Calculated properties

alpha-quartz SiO2, (V_O–Sn_Si) defect complex, charge +1, spin 1/2, about C1 symmetry, nucleus: Si with 4 O at 1.58 to 1.81 Å, part of the defect, 4.13 Å from the atom with the most spin
functional: DD-PBE0 on HSE06 geometries
remark: this charge is never the stable one
spin density integrated over the atom's Voronoi cell: 0.001 electrons

gas-phase dissociative electron attachment e⁻ + AcOtBu → CH3C(O)OC(CH3)2 + CH3⁻, parent molecule: tert-butyl acetate
functional: r2SCAN-D4//ωB97X-D3(BJ)
remark: not checked against measurements
0 K thermochemical threshold energy: 3.43 eV

the aqueous cleavage of the Si-Si bond of SiH2(OH)-Si(SiH3)2GeH3 (a cluster model of SiGe) by HF2⁻, 3 further explicit waters, etchant at 1 mol/L, an alternative to the lowest path found, associative path
functional: ωB97M-V/C-PCM//B3LYP-D4
remark: this method missed its lab check; rough, as a constrained structure stands in for a saddle
Gibbs free energy barrier at 25 °C (largest rise from the reactants or any preceding minimum): 89.7 kJ/mol

bare Co(0001), C atom (bonded to 3 H and N; one of 2 alike) of intact adsorbed SiMe3(NMe2), coverage 1.19 per nm²
functional: r2SCAN on r2SCAN+rVV10 geometries
Bader effective charge of carbon in the ground state: 0.25 e
Bader charge on C in the core-hole state, including the charge of the hole: -0.81 e
increase in the adsorbate's Bader electron population with the core hole (an overestimate of the charge transfer): 0.40

cubic ordered Si0.5Ge0.5 (F-43m), primary knock-on germanium atom, bonded to 4 Si, 144-atom cell at 0 K, kicked along [0.17 -1 0.01], 48° from pointing at a bonded neighbour, on a line that passes 1.6 Å from the Si atom 4.3 Å ahead, one trajectory after a recoil of 18.8 eV
functional: r2SCAN molecular dynamics
distance of the primary knock-on atom (PKA) from its initial position at 6.12 fs: 0.43 Å
distance of the primary knock-on atom (PKA) from its initial position at 7.76 fs: 0.54 Å
distance of the primary knock-on atom (PKA) from its initial position at 12.87 fs: 0.87 Å
distance of the primary knock-on atom (PKA) from its initial position at 18.37 fs: 1.21 Å
distance of the primary knock-on atom (PKA) from its initial position at 26.3 fs: 1.65 Å
distance of the primary knock-on atom (PKA) from its initial position at 39.11 fs: 2.32 Å

O(2×2)/Ru(0001) surface with hcp-site O at 1/4 ML coverage, intact adsorbed benzotriazole, coverage 0.99 per nm²
functional: r2SCAN on r2SCAN+rVV10 geometries
surface work function in the presence of the adsorbate: 3.74 eV

AlN(10-10) surface with each top-layer Al capped by one NH2 and each top-layer N by one H, band of the N-C stretch of CH2 bonded to C and N (mixed with the N-C stretch of CH3 bonded to N; skeletal bend at Hf bonded to five N; one mode per cell) at the reacting site after the step N-H* + Hf(NEtMe)4 → N-Hf(NEtMe)3* + HNEtMe, 0.9 nm² cell
functional: r2SCAN+rVV10
remark: not checked against measurements; noisy force constants; the product may have lower forms
infrared intensity per cell for polarization perpendicular to the surface: 16 km/mol

Au self-diffusion along the Σ7 (321)[-111] symmetric tilt grain boundary in fcc Au
functional: RPBE
remark: the same calculation in r2SCAN missed its lab check; may depend on the cell's width
diffusion barrier of the Au self-interstitial along [1-45]: 0.34 eV

sinoite (Si2ON2), As_i
functional: r2SCAN with HSE06 band edges
remark: a lower state may be missing; the host's gap may be too narrow
transition level ε(+/0) measured from the VBM: 3.33 eV
transition level ε(+/0) measured down from the CBM: 3.29 eV
transition level ε(0/-) measured from the VBM: 3.98 eV
transition level ε(0/-) measured down from the CBM: 2.63 eV

Pca2_1 Hf0.5Zr0.5O2 (001) slab in vacuum (6 cation layers), polar axis c, Hf and Zr in alternate planes, with 1 H2O taken up on each face and 1 × (H⁺ taken off on the positive face and H⁺ added on the negative face) per 26 Å² cell
functional: PBEsol on r2SCAN+rVV10 geometries
remark: not checked against measurements; sensitive to the arrangement of H
E_vac at the face with positive polarisation charge referenced to E_vac at the face with negative polarisation charge: 1.11 eV

a-HfO2 (6.7 OH/nm²), reaction O-H* + HfI4 → O-HfI3* + HI at a full inhibitor layer of bis(dimethylamino)dimethylsilane (bound by SiMe2(NMe2)2 + H* → SiC4H12N* + C2H7N; 1.7 per nm²), 1.19 nm² cell, gas at 10 Pa
functional: transition-state theory on ωB97M-V//r2SCAN+rVV10
remark: not checked against measurements; an unconfirmed saddle; includes a rearrangement of the surface; one patch of a glass that a learned potential made; other bonds change too; with estimated vibrations
log10 of the net rate per site in s⁻¹ at 150 °C, ignoring competing reactions: 4.0
log10 of the net rate per site in s⁻¹ at 250 °C, ignoring competing reactions: 3.9
log10 of the net rate per site in s⁻¹ at 350 °C, ignoring competing reactions: 3.9

amorphous Al2O3 with no terminating surface groups, reaction MoOCl4 → MoOCl3* + Cl*, 1.11 nm² cell, gas at 10 Pa
functional: transition-state theory on r2SCAN+rVV10
remark: this method missed its lab check on sticking probabilities; one patch of a glass that a learned potential made; the adsorbed molecule has a nearly broken bond
activation energy for reaction out of the adsorbed state from the Arrhenius equation at 250 °C: 0.95 eV
log10 of the attempt frequency for reaction from the adsorbed state in s⁻¹ at 250 °C: 12.9
log k (base 10, k in s⁻¹) for the surface reaction from the adsorbed state at 250 °C: 3.8

H-transfer step from adsorbed CH3CH2CH3 to the W(110) surface, CH3CH2CH3* → CH3CH2CH2* + H*
functional: optB88-vdW//rev-vdW-DF2
remark: the same calculation in rev-vdW-DF2 missed its lab check
activation energy from the adsorbed reactant: 0.77 eV
transition-state energy relative to the gas-phase reactant: 0.33 eV

GaN, Ir_Ga, net spin 0 μB at charge +2 and 1 μB at charge +1
functional: HSE
configuration-coordinate difference ΔQ between the q = +2 and q = +1 equilibrium geometries: 1.64 amu^½ Å
ΔR_max between charge states +2 and +1: 0.13 Å

zinc-substituted zincblende Al0.75Sc0.25N with a cation-site dopant fraction of 12.5% balanced by vacancies at 4.17% of the nitrogen positions, stress-free, one quasi-random Al30Sc12Zn6N46 cell
functional: r2SCAN+rVV10
mean Bader charge on Al atoms: 2.48 e
mean Bader charge on Sc atoms: 1.86 e
mean Bader charge on Zn atoms: 0.96 e
mean Bader charge on N atoms: -2.23 e

a shorted capacitor of polar (Pca21) ZrO2 (001) between Ir(111) electrodes, 8 cation planes thick, fcc Ir strained to fit the film, abrupt single-domain model, polarization counted from cubic fluorite
functional: r2SCAN+rVV10
remark: not checked against measurements; the electrode is strained by up to 6.2%
P_⊥ (E = 0, mid-film structure, vs. cubic fluorite): 53.0 μC cm⁻²
electric displacement field (D) at the film midplane: 52.2 μC cm⁻²
through-thickness strain in the middle of the film relative to bulk strained to the same in-plane lattice: -0.2 %

gaseous Hf(NEt2), name: (diethylamido)hafnium
functional: ωB97M-V without VV10//ωB97X-D3(BJ)
electric dipole moment: 1.32 D

amorphous InGaZnO4 generated with a cooling rate of 3 K/ps, O atom (of a hydroxyl; neighbours In at 2.08 Å (which has 6 O), In at 2.16 Å (5 O); H at 0.981 Å; 0.98 Å from the defect) at interstitial H (charge -1; as a hydroxyl; nearest metals Ga at 2.4 Å, Ga at 2.4 Å, In at 2.6 Å, In at 2.7 Å and In at 2.9 Å)
functional: LAK ΔSCF on r2SCAN geometries
remark: a learned potential made the glass; metals trap two of the electrons, and in HSE06 such forms are almost never as stable as charge +1; without the cell's charged background, about 0.2 eV higher per unit of positive charge
ΔBE(O 1s) relative to the O mean in the defect-free film: 1.00 eV

gas-phase dissociative electron attachment e⁻ + iBu → C3H6 + CH3⁻, parent molecule: isobutyl radical
functional: B2GP-PLYP-D3(BJ)//ωB97X-D3(BJ)
remark: not checked against measurements
0 K thermochemical threshold energy: 0.92 eV

substitutional Cl on the Al site of the Σ9(221)[1-10] symmetric tilt grain boundary in CsCl-type RuAl, 3.75 solute atoms per nm²
functional: LAK + Landauer transport
remark: the same calculation in r2SCAN missed its lab check on pure metals' clean boundaries; may not be converged
segregation-induced change in GB specific resistance: 0.818 fΩ m²
resistance-area product: 1.72 fΩ m²
mean electron reflection probability: 70.3 %
area-normalized Landauer conductance: 0.4092 ×10¹⁵ S/m²

reaction NiCp2* → Ni(cyclo[CCHCHCHCH])(Cp)* + H* on Ni/Si-terminated NiSi(111) precovered with 1.3 (Cp) per nm², 1.54 nm² cell
functional: harmonic transition-state theory on r2SCAN+rVV10//rev-vdW-DF2
remark: the same calculation in rev-vdW-DF2 missed its lab check on clean surfaces' barriers; may be too fast, as any rise to the separated fragments isn't counted
base-10 logarithm of the forward reaction rate constant in s⁻¹ at 200 °C: 7.8
base-10 logarithm of the forward reaction rate constant in s⁻¹ at 300 °C: 8.9
base-10 logarithm of the forward reaction rate constant in s⁻¹ at 400 °C: 9.7

gaseous GeH3(OMe), name: methoxygermane
functional: ωB97X-D3(BJ)
zero-point vibrational energy (ZPVE): 1.790 eV

anatase TiO2 with 1 Zr for Ti in 8 formula units, (001) film at 0% biaxial strain, space group P-42m, the ideal anatase cell's axes a ≤ b, single domain at 0 K and fixed strain
functional: LDA
remark: the same calculation in r2SCAN+rVV10 missed its lab check
mean static dielectric constant ε_0: 50.5
static ε_r perpendicular to the film surface: 25.1
static dielectric constant along a: 63.1
static relative permittivity along the b axis: 63.1
static k value in the c direction: 25.1

protonolysis reaction SiHCl3(g) + HI(g) → SiHCl2I(g) + HCl(g)
functional: transition-state theory with Eckart tunneling on PBE0-D3(BJ)//ωB97X-D3(BJ)
remark: the same calculation in ωB97M-V missed its lab check on rates
log₁₀ of the rate coefficient in cm³ molecule⁻¹ s⁻¹ at 100 °C in the high-pressure limit: -33.5
log₁₀ of the rate coefficient in cm³ molecule⁻¹ s⁻¹ at 200 °C in the high-pressure limit: -29.1
log₁₀ of the rate coefficient in cm³ molecule⁻¹ s⁻¹ at 300 °C in the high-pressure limit: -26.2
log₁₀ of the rate coefficient in cm³ molecule⁻¹ s⁻¹ at 400 °C in the high-pressure limit: -24.2